{"formula": "Cs2(N3)Br", "sg": "P4/mbm", "xc": "r2SCAN+rVV10", "average on-site force constant of Cs [N/m]": 32, "average on-site force constant of N [N/m]": 668, "average on-site force constant of Br [N/m]": 25}
{"formula": "Ba2CaAl2P4", "sg": "C2/m", "xc": "r2SCAN+rVV10", "average on-site force constant of Ba [N/m]": 63, "average on-site force constant of Ca [N/m]": 91, "average on-site force constant of Al [N/m]": 147, "average on-site force constant of P [N/m]": 122}
{"formula": "BaUO4", "sg": "Pbcm", "xc": "r2SCAN", "average on-site force constant of Ba [N/m]": 90, "average on-site force constant of U [N/m]": 656, "average on-site force constant of O [N/m]": 154}
{"formula": "YbMgNiH4", "sg": "P213", "xc": "r2SCAN", "average on-site force constant of Yb [N/m]": 67, "average on-site force constant of Mg [N/m]": 110, "average on-site force constant of Ni [N/m]": 224, "average on-site force constant of H [N/m]": 68}
{"formula": "NiCoF4", "sg": "Cmmm", "xc": "r2SCAN+U", "average on-site force constant of Ni [N/m]": 230, "average on-site force constant of Co [N/m]": 216, "average on-site force constant of F [N/m]": 124}
{"formula": "NaErO2", "sg": "C2/c", "xc": "r2SCAN", "average on-site force constant of Na [N/m]": 66, "average on-site force constant of Er [N/m]": 261, "average on-site force constant of O [N/m]": 152}
{"formula": "BaSF", "sg": "C2/m", "xc": "r2SCAN", "average on-site force constant of Ba [N/m]": 95, "average on-site force constant of S [N/m]": 111, "average on-site force constant of F [N/m]": 58}
{"formula": "Ba2N", "sg": "R-3m", "xc": "r2SCAN+rVV10", "average on-site force constant of Ba [N/m]": 66, "average on-site force constant of N [N/m]": 49}
{"formula": "Lu2CCl2", "sg": "R-3m", "xc": "r2SCAN+rVV10", "average on-site force constant of Lu [N/m]": 189, "average on-site force constant of C [N/m]": 162, "average on-site force constant of Cl [N/m]": 84}
{"formula": "thio-LISICON Li4GeS4", "xc": "r2SCAN", "average on-site force constant of Li [N/m]": 40, "average on-site force constant of Ge [N/m]": 274, "average on-site force constant of S [N/m]": 124}
{"formula": "C6H4CdN4S2", "sg": "P21/m", "xc": "r2SCAN+rVV10", "average on-site force constant of Cd [N/m]": 104, "average on-site force constant of C [N/m]": 804, "average on-site force constant of N [N/m]": 612, "average on-site force constant of H [N/m]": 232, "average on-site force constant of S [N/m]": 225}
{"formula": "KLi2As", "sg": "Pmmn", "xc": "r2SCAN", "average on-site force constant of K [N/m]": 24, "average on-site force constant of Li [N/m]": 48, "average on-site force constant of As [N/m]": 76}
{"formula": "NaCdAlF6", "sg": "Pnma", "xc": "r2SCAN", "average on-site force constant of Na [N/m]": 47, "average on-site force constant of Cd [N/m]": 171, "average on-site force constant of Al [N/m]": 394, "average on-site force constant of F [N/m]": 135}
{"formula": "Hf2ZrS6", "sg": "C2/m", "xc": "r2SCAN+rVV10", "average on-site force constant of Hf [N/m]": 186, "average on-site force constant of Zr [N/m]": 177, "average on-site force constant of S [N/m]": 135}
{"formula": "Y2BiIrO8", "sg": "Cmmm", "xc": "r2SCAN", "average on-site force constant of Y [N/m]": 222, "average on-site force constant of Bi [N/m]": 352, "average on-site force constant of Ir [N/m]": 672, "average on-site force constant of O [N/m]": 188}
{"formula": "CsP4N7", "sg": "Pnma", "xc": "r2SCAN", "average on-site force constant of Cs [N/m]": 75, "average on-site force constant of P [N/m]": 773, "average on-site force constant of N [N/m]": 469}
{"formula": "ZnInAlO4", "sg": "Cmcm", "xc": "r2SCAN", "average on-site force constant of Zn [N/m]": 176, "average on-site force constant of In [N/m]": 274, "average on-site force constant of Al [N/m]": 424, "average on-site force constant of O [N/m]": 237}
{"formula": "CaBi2O6", "sg": "P-31m", "xc": "r2SCAN", "average on-site force constant of Ca [N/m]": 94, "average on-site force constant of Bi [N/m]": 463, "average on-site force constant of O [N/m]": 177}
{"formula": "pyrochlore In2Ir2O7", "xc": "r2SCAN", "average on-site force constant of In [N/m]": 154, "average on-site force constant of Ir [N/m]": 633, "average on-site force constant of O [N/m]": 218}
{"formula": "ordered Mg0.5Zn0.5Se", "sg": "Pmc21", "xc": "r2SCAN+rVV10", "average on-site force constant of Mg [N/m]": 103, "average on-site force constant of Zn [N/m]": 97, "average on-site force constant of Se [N/m]": 126}
{"formula": "KAu(NO3)4", "sg": "P21/c", "xc": "r2SCAN", "average on-site force constant of K [N/m]": 32, "average on-site force constant of Au [N/m]": 485, "average on-site force constant of N [N/m]": 919, "average on-site force constant of O [N/m]": 393}
{"formula": "TlTmSe2", "sg": "R-3m", "xc": "r2SCAN+rVV10", "average on-site force constant of Tl [N/m]": 26, "average on-site force constant of Tm [N/m]": 119, "average on-site force constant of Se [N/m]": 89}
{"formula": "LaIr2As2", "sg": "P4/nmm", "xc": "r2SCAN", "average on-site force constant of La [N/m]": 107, "average on-site force constant of Ir [N/m]": 166, "average on-site force constant of As [N/m]": 181}
{"formula": "AuIn5S8", "sg": "F-43m", "xc": "r2SCAN", "average on-site force constant of Au [N/m]": 31, "average on-site force constant of In [N/m]": 122, "average on-site force constant of S [N/m]": 120}
{"formula": "alpha-K2Te2", "xc": "r2SCAN+rVV10", "average on-site force constant of K [N/m]": 28, "average on-site force constant of Te [N/m]": 60}
{"formula": "Sr3BiN", "sg": "P63/mmc", "xc": "r2SCAN+rVV10", "average on-site force constant of Sr [N/m]": 86, "average on-site force constant of Bi [N/m]": 46, "average on-site force constant of N [N/m]": 124}
{"formula": "CH10AlFN2O6P2", "sg": "Cmcm", "xc": "r2SCAN+rVV10", "average on-site force constant of N [N/m]": 988, "average on-site force constant of H [N/m]": 242, "average on-site force constant of Al [N/m]": 332, "average on-site force constant of C [N/m]": 695, "average on-site force constant of P [N/m]": 984, "average on-site force constant of O [N/m]": 362}
{"formula": "MnSnGeO6", "sg": "P42nm", "xc": "r2SCAN+U", "average on-site force constant of Mn [N/m]": 440, "average on-site force constant of Sn [N/m]": 450, "average on-site force constant of Ge [N/m]": 371, "average on-site force constant of O [N/m]": 262}
{"formula": "BaPdSe2", "sg": "Cmcm", "xc": "r2SCAN+rVV10", "average on-site force constant of Ba [N/m]": 54, "average on-site force constant of Pd [N/m]": 156, "average on-site force constant of Se [N/m]": 100}
{"formula": "Sr3P2S8", "sg": "R-3c", "xc": "r2SCAN+rVV10", "average on-site force constant of Sr [N/m]": 74, "average on-site force constant of P [N/m]": 380, "average on-site force constant of S [N/m]": 144}
{"formula": "MnFeOTe", "sg": "P21/m", "xc": "r2SCAN", "average on-site force constant of Mn [N/m]": 122, "average on-site force constant of Fe [N/m]": 153, "average on-site force constant of O [N/m]": 163, "average on-site force constant of Te [N/m]": 105}
{"formula": "Cu2MgSiSe3S", "sg": "Cm", "xc": "r2SCAN", "average on-site force constant of Cu [N/m]": 63, "average on-site force constant of Mg [N/m]": 90, "average on-site force constant of Si [N/m]": 239, "average on-site force constant of Se [N/m]": 147, "average on-site force constant of S [N/m]": 163}